First-principles data

Within r2SCAN with HSE06 band edges, Ba substituting for Rb (Ba_Rb) in ABW-type AlRbSiO4 (at the chemical potential limit most favorable to the defect) (remark: further charges may be stable) is found to have a formation energy with Fermi level at valence band top (charge +1) of -4.14 eV.